Calculated properties

With r²SCAN, we obtain for vacancy-assisted Nb migration in Ni2Si (space group Pnma) (on Ni's site, paired with a vacancy of Ni, axes b < a < c) a QTAIM (Bader) net atomic charge of Nb at the saddle point of 0.99 e, a m_Nb at the TS of 0 μB, a relaxation volume at the saddle point of 9.5 Å^3, a shortest Nb-Si interatomic distance at the saddle point of 2.48 angstrom and a shortest Nb-Ni interatomic distance at the saddle point of 2.54 angstrom.

Calculations on the Al–Nb complex (Al_Ti–Nb_Ti) in tetragonal TiSrO3 (charge 0, atom: Nb with 6 O at 1.96 to 1.99 Å, part of the defect) with r²SCAN yield a ground-state partial charge on niobium from Bader analysis of 2.78 e.